{"formula": "orthorhombic CsCoS2", "sg": "#71", "xc": "DFT (PBEsol)", "volume per atom [A^3/atom]": 26}